Simulation summary

La2Cu2AlGa5 (Amm2), +2.4% uniaxial strain along [001]; HSE06; volume 19.4 Å³/atom
Ni3Au2AgSn2 (Amm2); PET-OMat-S (machine-learned potential); volume 16.3 Å³/atom
Co2NbGe2 (I4/mmm); PBEsol; volume 13.5 Å³/atom
Ca4Hf3O10 (I4/mmm); MACE-MPA-0 (machine-learned potential); volume 14.0 Å³/atom
Sn2SeSO10 (C2), at 3 GPa; SevenNet-0+D3(BJ) (machine-learned potential); volume 13.2 Å³/atom
SrSiVBiO8 (P3); LDA+U; volume 12.7 Å³/atom
ZrNi2Zn3 (P6/mmm); PET-OMat-S (machine-learned potential); volume 14.4 Å³/atom
TiCu3Al8 (C222), at 3 GPa; PET-MAD-S 1.6 (machine-learned potential); volume 15.1 Å³/atom